How well do first-principles methods describe Y7Rh3 (P63mc)?

Lattice constant a
- calculated, r2SCAN: 9.813 Å
- measured: 9.793 Å (D10/2 (Th7Fe3 type))
- measured: 9.775 Å (Th7Fe3 type)

Band gap
- calculated, r2SCAN: 0.00 eV
- calculated, PBE: 0.00 eV
- measured: 0 eV (hP20 (Fe3Th7 type), a metal, no gap)

Lattice constant c
- calculated, r2SCAN: 6.234 Å
- measured: 6.196 Å (D10/2 (Th7Fe3 type))
- measured: 6.19 Å (Th7Fe3 type)